DFT results

amorphous InGaZnO₄ (a-InGaZnO₄), O atom (bonded to 2 In and 1 Ga; 3.48 Å from the defect) at interstitial H (charge -1; as a hydroxyl; nearest metals Zn at 2.6 Å, Zn at 2.7 Å, In at 2.7 Å, In at 2.9 Å and Zn at 3.4 Å) | HSE06 on r2SCAN geometries (remark: such values missed their lab check; a learned potential made the glass; it may ionize in a larger cell; metals trap two of the electrons, and in HSE06 such forms are almost never as stable as charge +1) | C_Q (e²qQ/h) of ¹⁷O: 6.12 MHz